First-principles data

CH3F adsorbed on the Si-terminated NbSi2(10-12) surface by RPBE//rev-vdW-DF2 (remark: the same calculation in rev-vdW-DF2 missed its lab check) -> adsorption energy E_ads (negative = bound) 0.16 eV, E_form (ref. CH4(g), HF(g), H2(g)) 1.37 eV
TiCpCl3 adsorbed on Si-terminated C49-TiSi2(021) (axes a < c < b) by rev-vdW-DF2 (remark: this method missed its lab check) -> adsorption energy E_ads (negative = bound) -0.49 eV, formation energy (reference phases: Ti(s), CH4(g), HCl(g), H2(g)) 0.65 eV
EtOH adsorbed on Si(100)-(2×1), with one OH and one H on each dimer, and every OH on the same side of the row, coverage 0.85 × 10¹⁴ cm⁻², molecular state by CCSD(T)-corrected RPA+rSE//r²SCAN+rVV10 (remark: not checked against measurements) -> adsorption energy (negative if bound) -0.75 eV
adsorbed CH4 on TMS-capped α-cristobalite SiO2(101), 2.4 O-TMS/nm² and 2.4 OH/nm², coverage 0.61 × 10¹⁴ cm⁻², molecular state by r²SCAN+rVV10 (remark: not checked against measurements; one of several forms of this termination) -> adsorption energy (negative if bound) -0.22 eV
Mo(CO)6 adsorbed on the Mo(110) surface precovered with 11.4 × 10^14 O atoms/cm², periodic surface cell of 1.75 square nanometres by optB88-vdW//rev-vdW-DF2 (remark: the same calculation in rev-vdW-DF2 missed its lab check on clean surfaces; the layer rearranges into a higher form than its reference, and a lower one may exist; the layer has a lower arrangement that the search missed) -> adsorption energy E_ads (negative = bound) -1.01 eV, ΔΔE_ads vs. clean surface (positive = weaker binding) 3.39 eV
SiMe3(NMe2) adsorbed on β-Si3N4(0001) with 6.0 OH and 6.0 NH per nm², coverage 0.67 × 10¹⁴ cm⁻², molecular state by RPA+rSE@PBEsol//r²SCAN+rVV10 (remark: not checked against measurements; the surface is metastable, as it has a lower form) -> adsorption energy (negative if bound) -0.85 eV
(benzene)(1,3-cyclohexadiene)ruthenium adsorbed on amorphous HfO2 with 6.7 OH per nm², coverage 0.84 × 10¹⁴ cm⁻², molecular state by r²SCAN+rVV10 (remark: not checked against measurements; one small patch, and a learned potential made the glass) -> adsorption energy (negative if bound) -1.24 eV
AlMe2Cl adsorbed on GaN(0001), with OH on three in four of the top Ga atoms and H2O on the rest, coverage 0.95 × 10¹⁴ cm⁻², molecular state by RPA+rSE@PBEsol//r²SCAN+rVV10 (remark: not checked against measurements; the slab has an unscreened polarization field; counts from the monomer, though the vapour can be largely dimers; the surface is metastable, as it has a lower form) -> adsorption energy (negative if bound) -1.60 eV
SiH3Cl adsorbed on Si-terminated Mo3Si(110) by r²SCAN+rVV10//rev-vdW-DF2 (remark: the same calculation in rev-vdW-DF2 missed its lab check) -> adsorption energy E_ads (negative = bound) -1.69 eV, E_form (ref. SiH4(g), HCl(g), H2(g)) -2.48 eV
CH2NH adsorbed on CoSi2(110) exposing both Co and Si atoms by r²SCAN+rVV10//rev-vdW-DF2 (remark: the same calculation in rev-vdW-DF2 missed its lab check) -> adsorption energy E_ads (negative = bound) -2.16 eV, E_form (ref. CH4(g), NH3(g), H2(g)) 0.53 eV
substrate-free MoS2 monolayer with sulfur vacancies on 1/16 of its top-face S sites and adsorbed Si2H6, coverage 0.72 × 10¹⁴ cm⁻², molecular state by rev-vdW-DF2//r²SCAN+rVV10 (remark: not checked against measurements; at best metastable, as a reacted form is lower in r2SCAN+rVV10) -> adsorption energy (negative if bound) -0.35 eV
oxygen adatom on the bare monoclinic ZrO2 (001) facet, adsorbate loading of 0.93 per nm² by ωB97M-V//r²SCAN+rVV10 (remark: not checked against measurements; the surface is metastable, as it has a lower form) -> adsorption energy (negative if bound) -2.91 eV, adsorption energy per half O2 molecule consumed, free O2 as reference -0.24 eV
ScCl3 on the Al-precovered (16.4 atoms nm⁻²), Al/Sc-terminated Al3Sc(111) surface, periodic surface cell of 1.16 square nanometres by rev-vdW-DF2 (remark: this method missed its lab check on clean surfaces; the surface itself rearranges) -> adsorption energy E_ads (negative = bound) -2.81 eV, ΔΔE_ads vs. clean surface (positive = weaker binding) 0.16 eV
NH3 on the bare AlN(10-10) surface, coverage 1.08 × 10¹⁴ cm⁻², molecular state by r²SCAN+rVV10 (remark: not checked against measurements) -> adsorption energy (negative if bound) -1.94 eV
HfCl4 adsorbed on fluorinated hexagonal La2O3(0001), with 15.0 F per nm², coverage 0.83 × 10¹⁴ cm⁻², molecular state by r²SCAN+rVV10 (remark: not checked against measurements; one of several forms of this termination; the surface is metastable, as it has a lower form; a bond of the surface opens) -> adsorption energy (negative if bound) -2.13 eV
CH3 on RuAl(100) with Al termination and an O precoverage of 16.7 per nm², periodic surface cell of 1.07 square nanometres by r²SCAN+rVV10//rev-vdW-DF2 (remark: the same calculation in rev-vdW-DF2 missed its lab check on clean surfaces; the surface itself rearranges; the layer rearranges into a lower form than its reference; an adsorbed state may be short-lived; the layer has a lower arrangement that the search missed) -> adsorption energy E_ads (negative = bound) -0.83 eV, ΔΔE_ads vs. clean surface (positive = weaker binding) 1.29 eV